Mg3Pd2Ag3 (space group P-62m), (10-10) surface, 18.8 Å film; r2SCAN+SOC; electron work function: 4.0 eV
BeH₂O₂ (space group #19), Se_{O} (site 2 of 2), sublattice concentration 1/16; r2SCAN; computed largest gap near EF: 4.278 eV; computed energy gap between occupied and unoccupied states: 4.278 eV
Ti₂ZrHfN₄ (space group #123), neutral V_{Hf}, 32-atom supercell, elemental reference states; LDA (remark: doubtful: it includes the strain energy of another functional's geometry); ΔEf: 4.6 eV
TaWMoP3 (space group R3), Ti substituting for Ta, 1 in 4; PBEsol; density of states within about 0.4 eV of the Fermi energy: 0.448 states/eV per atom
Cu₂IrMg₃ (space group #164), neutral V_{Mg} (next to 7 Cu, 1 Ir and 6 Mg), 48-atom host supercell; r2SCAN; largest displacement of a host atom: 1.214 Å
NbZrSe₂Te₂ (space group #10); HSE06+D3(BJ); density of states within about 0.4 eV of the Fermi energy: 0.417 states/eV per atom
Ge2SbSe3 (space group P-1), Al substituting for Ge (3-fold site), 1 in 12; r2SCAN+rVV10; density of states within about 0.4 eV of the Fermi energy: 0.214 states/eV per atom
SnAuAg (space group #216), neutral Sn_{Ag}, 24-atom host supercell; HSE12s; density of states within about 0.4 eV of the Fermi energy: 0.326 states/eV per atom
CaAgAl3 (space group I4mm); LDA; computed energy gap: 0.0 eV
(100)-oriented MnW₄ surface (space group #87), 10.3-Å-thick slab; SevenNet-0 (machine-learned potential); surface energy σ: 3.6 J m-2
(10-10)-oriented NiRhP surface (space group #189), 5.1-Å-thick slab; HSE06 (remark: doubtful: it includes the strain energy of another functional's geometry); surface energy σ: 1.7 J m-2
HfNbTe4 (space group P-3m1), Al substituting for Nb, 1 in 4; HSE06+D3(BJ); density of states within about 0.4 eV of the Fermi energy: 0.316 states/eV per atom
RbNiBr₃ (rubidium nickel tribromide) (space group #194), (11-20) surface, 7.2-Å-thick slab; PBEsol (remark: not the ground state); E_vac − E_CBM: 4.5 eV
SnGeSi₄N₈ (space group #82), neutral Geᵢ, 28-atom host supercell; r2SCAN; computed largest gap near EF: 0.629 eV; computed energy gap between occupied and unoccupied states: 0.629 eV
MgZn2WN4 (space group I-42m), (100) surface, 11.7 Å film; PBEsol; surface energy σ: 2.2 J m-2
Bi₄Cu₃La₃ (space group #220), As_{Bi}, sublattice concentration 1/16; DD-r2SCANH+SOC; computed largest gap near EF: 0.428 eV; computed energy gap between occupied and unoccupied states: 0.428 eV